[PBEsol on HSE06 geometries] MgO (Fm-3m), vacancy of Mg next to a vacancy of O, charge -1, spin 1/2, about C4v symmetry: spin population summed over all Mg atoms = 0.74 electrons, spin population summed over all O atoms = 0.25 electrons
[r²SCAN on HSE06 geometries] beta-Si3N4 (P63/m), Mg on Si's site next to O on N's site, charge +1, spin 1, on the N site with 3 Si at a mean 1.74 Å, about C1 symmetry: spin population summed over all Mg atoms = 0.00 electrons, spin population summed over all N atoms = 2.03 electrons, spin population summed over all O atoms = 0.00 electrons, spin population summed over all Si atoms = -0.03 electrons